First-principles data

| crystal | symmetry | system | theory | remark | result |
|---|---|---|---|---|---|
| Y₃FeAg | - | (010)-cut slab, roughly 8 angstroms thick, using the ordered phase's crystallographic axes, outermost silver atoms replaced by gold | optPBE-vdW | - | DOS within ~0.2 eV of EF 1.084 states/eV per atom; spin polarization near EF -5.04 %; maximum local spin moment 0.161 μB |
| CsVN₂ | Fd-3m | Zr incorporated on the vanadium sublattice (Zr_{V}), substituted fraction x = 1/8 | r²SCAN | - | ΔE_sub 0.58 eV |
| Zr₄CuC₂ | Cmcm | neutral antisite Cu on the Zr sublattice (Cu_{Zr}) (next to 3 C), 28-site supercell, all Δμ = 0 relative to the elemental phases | r2SCAN+SOC | doubtful: it includes the strain energy of another functional's geometry | E_f 2.93 eV |
| (110)-oriented ScIrCoGa surface | F-43m | 6.4 Å thick | HSE06 | doubtful: it includes the strain energy of another functional's geometry | γ_surf 2.12 J/m^2 |